DFT results

HSE06 predicts that the complex formed by C replacing O and Nb replacing Hf in baddeleyite-type hafnium(IV) oxide has a metastable transition level above valence band (+2/+1) of 2.74 eV, a metastable transition level below conduction band (+2/+1) of 2.94 eV, a metastable transition level above valence band (+1/0) of 2.75 eV, a metastable transition level below conduction band (+1/0) of 2.94 eV, a metastable transition level above valence band (0/-1) of 2.47 eV and a metastable transition level below conduction band (0/-1) of 3.22 eV.

HSE06 gives a hafnium–oxygen divacancy in monoclinic ordered Hf<sub>0.5</sub>Zr<sub>0.5</sub>O<sub>2</sub> (No. 7) (ordered alloy) (remark: the host may rearrange around v_Hf–v_O(0)) a metastable transition level above valence band (0/-1) of 1.67 eV and a metastable transition level below conduction band (0/-1) of 3.91 eV.

HSE06 predicts that the complex formed by C replacing O and Nb replacing Zr in m-zirconium(IV) oxide has a metastable transition level above valence band (+4/+3) of 2.26 eV, a metastable transition level below conduction band (+4/+3) of 2.95 eV, a metastable transition level above valence band (+3/+2) of 2.76 eV, a metastable transition level below conduction band (+3/+2) of 2.45 eV, a metastable transition level above valence band (+2/+1) of 2.74 eV and a metastable transition level below conduction band (+2/+1) of 2.46 eV.

r2SCAN gives S on O's site next to interstitial Li in beta-Ga2O3 (C2/m) (remark: S_O–Li_i(+5) may not be converged) a metastable transition level above valence band (+5/+4) of 0.32 eV.

r2SCAN gives the complex formed by C replacing Al and an Al vacancy in sapphire (aluminum(III) oxide) (remark: the host may rearrange around C_Al–v_Al(-7); C_Al–v_Al(-7) may not be converged) a metastable transition level above valence band (-6/-7) of 6.16 eV.